Computed values

Formula & Symmetry & Case & Theory & Remark & IP [eV] & expt. \\
\hline
BeZn3SeTe3(010) surface & #8 & 10.3 Å thick layer & DFT-PBEsol & - & 5.3 & - \\
Zn2In2O5 & R3m & (11-20) surface, 6.9 Å film & HSEsol+SOC & - & 6.7 & - \\
SrCuBi(11-20) surface & #194 & 6.9 Å thick layer & HSE12 & - & 4.2 & - \\
InBiS2 & C2/m & (010) surface, 5.6 Å film & HISS & doubtful: this k-mesh is coarse for a metal & 5.7 & - \\
ordered In0.2Al0.8N(100) surface & #82 & 3.5 Å thick layer & DFT (LDA) & - & 6.0 & - \\
PbO2 (lead dioxide) & #62 & (001) slab, 14.1 Å thick layer & DFT-PBEsol & doubtful: the cells may differ in a second way, such as a distortion that only some of them made, so their differences needn't come from the stated change & 7.9 & - \\
Rb2WF4Cl2(010) surface & #12 & 9.2 Å thick layer & hybrid DFT (HSE06) & doubtful: this k-mesh is coarse for a metal & 3.5 & - \\
ordered In0.2Al0.8P(100) surface & #82 & 4.4 Å thick layer & DFT-PBEsol & - & 5.7 & - \\
Sr2SiO4 (strontium orthosilicate) & #70 & (010) slab, 7.6 Å thick layer & hybrid DFT (HSE06) & - & 5.9 & - \\
RaPbTeO6(11-20) surface & #149 & 11.0 Å thick layer & DFT-PBEsol & doubtful: the cell isn't fully relaxed & 6.8 & - \\
ordered HfSSe0.5Te0.5 & #6 & two-dimensional structure, number of layers: 2 & DFT (r2SCAN) & doubtful & 5.3 & - \\
Mg2HfO4(100) surface & #12 & 21.1 Å thick layer & DFT-PBEsol & - & 6.3 & - \\
La2GeI2 & #166 & two-dimensional structure, number of layers: 1 & HISS & - & 5.3 & - \\
Nb3SBr7 & #156 & two-dimensional structure, number of layers: 1 & optB88-vdW & doubtful & 6.1 & - \\
MgPb2SnSe4(010) surface & #12 & 10.4 Å thick layer & hybrid DFT (HSE06) & - & 4.7 & - \\
ordered WS1.5Se0.5 & #8 & two-dimensional structure, number of layers: 2 & optB88-vdW & doubtful & 5.8 & - \\
BSe (boron monoselenide) & #42 & two-dimensional structure, number of layers: 1 & DFT (LDA) & - & 5.9 & - \\
K2NaSbO4(100) surface & #82 & 12.2 Å thick layer & hybrid DFT (HSE06) & - & 7.2 & - \\
ordered Cs0.2Rb0.8Br(100) surface & #139 & 9.8 Å thick layer & hybrid DFT (HSE06) & - & 6.2 & - \\
MgLa2SiO6(100) surface & #87 & 5.4 Å thick layer & DFT-PBEsol & - & 5.7 & - \\
Sr2CaI6 & - & Te replacing I (next to 2 Ca and 1 Sr) in a sheet, 1 out of 18 & DFT-PBEsol & - & 6.0 & - \\
InAs (indium arsenide) & #136 & (001) slab, 6.5 Å thick layer & DFT-PBEsol & - & 4.9 & InAs (F-43m): ionisation energy 5.3 eV (photoemission threshold) \\
TlIn4I5 & Immm & (100) surface, 9.6 Å film & DFT (r2SCAN) & - & 5.1 & - \\
CoPTe(100) surface & #29 & 8.7 Å thick layer & mBEEF & - & 5.0 & - \\
ZrPtSe2Te2 & Cm & sheet, 2 layers & HSEsol & doubtful & 5.3 & - \\
Ca2MoO5(100) surface & #5 & 12.9 Å thick layer & HSEsol & - & 6.3 & - \\
SnO2 (tin dioxide) & #164 & two-dimensional structure, number of layers: 3 & HSE06@PBE & - & 9.6 & SnO2 (P42/mnm): ionisation energy 7.9 eV \\
Ga6Te2Se3S & Cm & sheet, 2 layers & PBEsol+D3(BJ) & doubtful & 5.4 & - \\
ZnAlPS & - & (11-20) film, about 13 Å thick (on the ordered crystal's own axes) & DFT-PBEsol & - & 5.8 & - \\
FrNa2P(100) surface & #59 & 7.4 Å thick layer & hybrid DFT (HSE06) & - & 2.8 & - \\
PdGeS3 & #36 & two-dimensional structure, number of layers: 2 & r²SCAN+rVV10 & - & 5.7 & - \\
Sc2Te3 (scandium(III) telluride) & #167 & (0001) slab, 13.2 Å thick layer & DFT (LDA) & - & 5.6 & - \\